Simulation summary

WC-type CrC | DFT (r2SCAN) | density: 6.49 g/cm³ | energy above competing phases: 89 meV/atom | cohesive energy: 5.47 eV/atom | states at Fermi level: 0.30 per eV per atom
ZrCoGa in P6̄2m | DFT (r2SCAN) | density: 7.86 g/cm³ | energy above competing phases: 5 meV/atom | cohesive energy: 4.94 eV/atom | states at Fermi level: 0.60 per eV per atom
CaNi₃Al₂ in P6/mmm | r²SCAN+rVV10 | density: 5.08 g/cm³ | energy above competing phases: 25 meV/atom | cohesive energy: 4.52 eV/atom | states at Fermi level: 0.29 per eV per atom
ScTiVO₄ in P4₁22 | r²SCAN+U | density: 4.23 g/cm³ | energy above competing phases: 59 meV/atom